DFT results

* Ga vacancy with 3 added H near the amorphous SiO2/amorphous InGaZnO4 interface, 2.6 Å into the amorphous InGaZnO4 from interface 1: r2SCAN (remark: one site in one model; one charge is only metastable; includes a wider rearrangement of the stack; the same calculation in HSE06 missed its lab check) +1/0 CTL referenced to the VBM of amorphous InGaZnO4 -1.13 eV